Crystal, Space group, Case, Theory, Remark, Result
Be₂Si₂AsP₃, C2, Cuᵢ, a hydrogen-like model (on r2SCAN's band mass), a hydrogen-like estimate, donor ionization energy 0.05 eV; depth of the defect's deepest level from the nearer band edge 0.05 eV
magnesium oxide, Fm3̄m, Pd_Mg, "r2SCAN, against HSE06's band edges", -, donor ionization energy 4.11 eV; acceptor ionisation energy (EA − EV) 4.53 eV; depth of the defect's deepest level from the nearer band edge 2.43 eV
zinc silicate, Pbca, Liᵢ, a hydrogen-like model (on r2SCAN's band mass), a hydrogen-like estimate, donor ionization energy 0.08 eV; depth of the defect's deepest level from the nearer band edge 0.08 eV
Te₂SeO₇, Pmn2₁, N_Se, "r2SCAN+rVV10, against HSE06's band edges", -, donor ionization energy 2.80 eV; acceptor ionisation energy (EA − EV) 1.75 eV; defect luminescence band maximum 1.86 eV; classical capture barrier height in the configuration coordinate diagram 0.84 eV
MgZn₂Te₃, Cc, Niᵢ, "r2SCAN+rVV10, against HSE06's band edges", -, donor ionization energy 1.66 eV; depth of the defect's deepest level from the nearer band edge 0.92 eV
La2Ti2O7, P21, Ta on Ti's site, "r2SCAN, against HSE06's band edges", -, donor ionization energy 0.37 eV; depth of the defect's deepest level from the nearer band edge 0.37 eV
BaAlBO₄, Cm, Cu_Al, "r2SCAN, against HSE06's band edges", -, donor ionization energy 5.00 eV; acceptor ionisation energy (EA − EV) 2.05 eV; depth of the defect's deepest level from the nearer band edge 2.35 eV
ZnBeGe₂N₄, I4̄, Rh_Ge, "r2SCAN, against HSE06's band edges", -, donor ionization energy 2.15 eV; acceptor ionisation energy (EA − EV) 2.73 eV; depth of the defect's deepest level from the nearer band edge 1.68 eV